| Compound | Symmetry | Method | Remark | Enthalpy of mixing ΔH_mix with respect to pure Im-3m indium and Im-3m tin [meV atom⁻¹] |
|---|---|---|---|---|
| InSn3 | #225 | PBE+D3 | doubtful: the cell and its end members may not have kept one structure | -7.379 |